{"formula": "C₁₁H₂₀N₂O₄", "sg": "P-1, #2", "xc": "r²SCAN+rVV10", "stiffness matrix element C11 [GPa]": 21.5, "stiffness matrix element C12 [GPa]": 10.6, "stiffness matrix element C13 [GPa]": 10.6, "stiffness matrix element C22 [GPa]": 28.8, "stiffness matrix element C23 [GPa]": 8.3, "stiffness matrix element C33 [GPa]": 25.4}
{"formula": "Sr₂MgTe₃", "sg": "Pnma, #62", "xc": "r²SCAN+rVV10", "average volume per atom [Å³ per atom]": 33.8}
{"formula": "RbCaBr₂Cl", "sg": "P4/mbm, #127", "xc": "r²SCAN+rVV10", "K_0 [GPa]": 25}
{"formula": "Y₄SiPTe₂", "sg": "P2/m, #10", "xc": "r²SCAN+rVV10", "modulus of rigidity (G) [GPa]": 48.0, "elastic modulus (E) [GPa]": 118, "Poisson's ratio": 0.23, "mass density [g cm⁻³]": 5.26, "bulk modulus [GPa]": 72.9, "A^U": 0.71}
{"formula": "Tl2TiS4", "sg": "Pbca", "xc": "r²SCAN+rVV10 shifted to the HSE06 gap", "n (E ∥ a, λ = 589 nm)": 4.40, "n (E ∥ b, λ = 589 nm)": 3.56, "refractive index for 589 nm light polarised parallel to the c-axis": 3.41}
{"formula": "CsLiUCl5", "sg": "C2/c", "xc": "r²SCAN+U", "site-projected magnetic moment of U [μB]": 2.72}
{"formula": "K2Co3V2O8(OH)2", "sg": "C2/m", "xc": "r²SCAN+U", "stiffness matrix element C44 [GPa]": 37.1, "stiffness matrix element C55 [GPa]": 22.8, "stiffness matrix element C66 [GPa]": 24.2, "stiffness matrix element C15 [GPa]": -3.4, "stiffness matrix element C25 [GPa]": -10.4, "stiffness matrix element C35 [GPa]": -12.1}
{"formula": "BeMoF₅", "sg": "C2/c, #15", "xc": "r²SCAN+U", "spacing between the uppermost valence band and the next one of like spin [eV]": 0.01}